According to r2SCAN, for the best-conducting or the mean polarisation, CsCl-type lithium auride has an energy ħω_pl of the lowest plasma resonance (highest-conductivity or mean polarisation) of 7.81 eV.

According to PBEsol, for the best-conducting or the mean polarisation, SrSnGe2 in P4/mmm (wavelength: 532, thickness: 10) has an energy ħω_pl of the lowest plasma resonance (highest-conductivity or mean polarisation) of 13.82 eV.

At the r2SCAN, for the best-conducting or the mean polarisation level, SrCd4 in Imma shows an energy ħω_pl of the lowest plasma resonance (highest-conductivity or mean polarisation) of 8.29 eV.

According to r2SCAN+rVV10, for the best-conducting or the mean polarisation, orthorhombic HgI₄ in Cmcm has an energy ħω_pl of the lowest plasma resonance (highest-conductivity or mean polarisation) of 2.43 eV.

According to r2SCAN, for the best-conducting or the mean polarisation, cubic O₃TlW in Pm3̄m has an energy ħω_pl of the lowest plasma resonance (highest-conductivity or mean polarisation) of 1.85 eV.

At the r2SCAN, for the best-conducting or the mean polarisation level, orthorhombic Au₃Rb₂ in Immm (remark: above a zero of ε1 at 1.11 eV that is too damped to count) shows an energy ħω_pl of the lowest plasma resonance (highest-conductivity or mean polarisation) of 6.54 eV.

According to r2SCAN, for the best-conducting or the mean polarisation, tetragonal CaGe₂Pd₂ in I4/mmm has an energy ħω_pl of the lowest plasma resonance (highest-conductivity or mean polarisation) of 14.42 eV.

At the r2SCAN+D4, for the best-conducting or the mean polarisation level, tetragonal Te₂Zr₃ in I4/mmm shows an energy ħω_pl of the lowest plasma resonance (highest-conductivity or mean polarisation) of 17.36 eV.